Computed values

With r2SCAN meta-GGA, we obtain for Zr2CoAl3 [P63/mmc] a mean energy of a set of vacancies of 2.39 eV.
With r2SCAN meta-GGA, we obtain for intermetallic NaCa11Mg32Rh16 [P4mm, tetragonal] a volume of 19.7 Å³/atom.
With r2SCAN meta-GGA, we obtain for thortveitite-type In2O7Si2 an electronic permittivity by r2SCAN of 3.22.
With r2SCAN meta-GGA, we obtain for zirconium cobalt silicide (Zr3Co4Si4) [I4/mmm, tetragonal] a shear modulus of 118 GPa and a Young's modulus of 292 GPa.